DFT results

Within r²SCAN, the (110) surface of Al2Se3 (space group Cc) (remark: perhaps lowered by a distortion) is found to have a surface energy per unit area of 0.48 J/m^2.

A (11-20)-oriented surface of silicon diphosphate (SiP2O7) (space group P63/m, hexagonal) was studied in r²SCAN+rVV10, where its surface energy per unit area equals 1.13 J/m^2.